CaCu5-type LaCu5 [P6/mmm] | PET-MAD-S 1.6 (machine-learned potential) | atomic volume: 15 Å³/atom